| formula | symmetry | system | theory | remark | result |
|---|---|---|---|---|---|
| GeSi<sub>3</sub> | P3m1, no. 156 | B dopant on a Si site (site 3 of 6), 1 in 24 | MS0 | doubtful: it includes the strain energy of another functional's geometry | energy of substitution 1.1 eV |
| AlRu<sub>2</sub>Ta<sub>3</sub> | P4/mmm, no. 123 | (110) slab, 8.4 Å film | DFT (r2SCAN) | - | average nearest-neighbor distance 2.642 Å; vertical distance between the film's topmost and bottommost nuclei 6.848 Å; shortest nearest-neighbor distance 2.527 Å |